Simulation summary

bare TiN(100) slab, reaction Mo(cht)(CO)3 → C10H7MoO3* + H* (by C-H scission, on the surface's metal atoms; Mo(cht)(CO)3 = tricarbonyl(cycloheptatriene)molybdenum) at a full inhibitor layer of acetylacetone (enol) (bound by Hacac → C5H7O2* + ½ H2; 3.4 per nm²), 1.78 nm² cell
functional: optB88-vdW//r2SCAN+rVV10
remark: not checked against measurements; from a constrained structure, not a true saddle
transition-state energy (relative to the separated reactants): 4.35 eV
shift of the transition-state energy by the inhibitor (inhibited less uninhibited surface, each at its best site): 4.80 eV

amorphous HfO$_{2}$ surface bearing 6.7 OH groups per nm², reaction O-H* + LaCp3 → O-La(C5H5)2* + CpH (LaCp3 = tris(cyclopentadienyl)lanthanum) at a full inhibitor layer of butanethiol (bound by BuSH + OH* → C4H9S* + H2O; 3.3 per nm²), less one molecule per cell,, 1.19 nm² cell
functional: rev-vdW-DF2//r2SCAN+rVV10
remark: not checked against measurements; one patch of a glass that a learned potential made
transition-state energy (relative to the separated reactants): -0.59 eV
activation barrier (from the adsorbed state): 0.71 eV
shift of the transition-state energy by the inhibitor (inhibited less uninhibited surface, each at its best site): 0.29 eV
reaction energy (from the separated reactants to the adsorbed products): -0.90 eV
reaction energy (from the separated reactants to the separated products): -0.23 eV

bare W(110), reaction [C4H9S]* + Hf(NEtMe)4 → NEtMe* + [C4H9S]Hf(NEtMe)3 (Hf(NEtMe)4 = tetrakis(ethylmethylamido)hafnium) at a full inhibitor layer of butanethiol (bound by BuSH → C4H9S* + ½ H2; 6.1 per nm²), less one molecule per cell,, 1.48 nm² cell
functional: rev-vdW-DF2//r2SCAN+rVV10
remark: not checked against measurements; from a constrained structure, not a true saddle; the reference layer relaxed to a lower form
transition-state energy (relative to the separated reactants): 7.60 eV
activation barrier (from the adsorbed state): 8.22 eV

amorphous SiO$_{2}$ surface bearing 4.1 OH groups per nm², reaction [C8H17O3P]H* + HfCp(NMe2)3 → [C8H17O3P]Hf(C5H5)(NMe2)2* + HNMe2 (HfCp(NMe2)3 = (cyclopentadienyl)tris(dimethylamido)hafnium) at a full inhibitor layer of octylphosphonic acid (bound by OctPO3H2 + OH* → PC8H18O3* + H2O; 4.1 per nm²), 1.45 nm² cell
functional: optB88-vdW//r2SCAN+rVV10
remark: not checked against measurements; from a constrained structure, not a true saddle; one patch of a glass that a learned potential made; the slab has a lower form
transition-state energy (relative to the separated reactants): 3.73 eV
activation barrier (from the adsorbed state): 4.70 eV

Cu(111) (clean surface), reaction Ru(EtCp)2 → C14H17Ru* + H* (by C-H scission; Ru(EtCp)2 = bis(ethylcyclopentadienyl)ruthenium) at a full inhibitor layer of imidazole (bound by imidazole → C3H3N2* + ½ H2; 6.1 per nm²), less one molecule per cell,, 1.48 nm² cell
functional: rev-vdW-DF2//r2SCAN+rVV10
remark: not checked against measurements
transition-state energy (relative to the separated reactants): 1.69 eV
activation barrier (from the adsorbed state): 2.30 eV
shift of the transition-state energy by the inhibitor (inhibited less uninhibited surface, each at its best site): 1.35 eV
reaction energy (from the separated reactants to the adsorbed products): 0.79 eV

bare Ru(0001), reaction [C3H4F3S]* + Hf(NMe2)4 → NMe2* + [C3H4F3S]Hf(NMe2)3 (Hf(NMe2)4 = tetrakis(dimethylamido)hafnium) at a full inhibitor layer of CF3C2H4SH (bound by CF3C2H4SH → C3H4SF3* + ½ H2; 5.7 per nm²), less one molecule per cell,, 1.57 nm² cell
functional: r2SCAN+rVV10
remark: not checked against measurements; a surface atom is drawn up, over an unknown barrier; from a constrained structure, not a true saddle; the reference layer relaxed to a lower form
transition-state energy (relative to the separated reactants): 4.83 eV
activation barrier (from the adsorbed state): 5.41 eV

Mo(110), with half a layer of O in threefold hollows (2×1), reaction [C6H6N]* + Hf(NMe2)4 → NMe2* + [C6H6N]Hf(NMe2)3 (Hf(NMe2)4 = tetrakis(dimethylamido)hafnium) at a full inhibitor layer of aniline (bound by aniline → C6H6N* + ½ H2; 3.9 per nm²), 1.82 nm² cell
functional: rev-vdW-DF2//r2SCAN+rVV10
remark: not checked against measurements; from a constrained structure, not a true saddle
transition-state energy (relative to the separated reactants): 3.13 eV
activation barrier (from the adsorbed state): 3.80 eV